Simulation summary

| Crystal | Symmetry | Functional | Excess of the smallest direct bandgap over the fundamental bandgap at the DD-r2SCANH level [eV] |
|---|---|---|---|
| ZrGe2O6 | P-31m | DD-r²SCANH with spin-orbit coupling | 0.18 |
| cubic ordered Mg0.25Cd0.75Se | P-43m, No. 215 | DD-r²SCANH with spin-orbit coupling | 0.00 |
| orthorhombic In2O3 | Pbcn, No. 60 | DD-r²SCANH with spin-orbit coupling | 0.00 |
| kilchoanite (Ca3Si2O7) | - | DD-r²SCANH | 0.05 |
| TiSnO4 | Cmmm | DD-r²SCANH with spin-orbit coupling | 0.00 |
| orthorhombic TaO(AsO4) | Pnma, No. 62 | DD-r²SCANH with spin-orbit coupling | 0.00 |
| triclinic BiTaO4 | P-1, No. 2 | DD-r²SCANH with spin-orbit coupling | 0.02 |